{"compound": "rhombohedral CuAuSn", "space_group": "No. 166", "method": "PET-OMat-S (machine-learned potential)", "volume per atom [A^3/atom]": 19.6}
{"compound": "triclinic C3H3N7S3", "space_group": "No. 2", "method": "rev-vdW-DF2", "volume per atom [A^3/atom]": 13.5}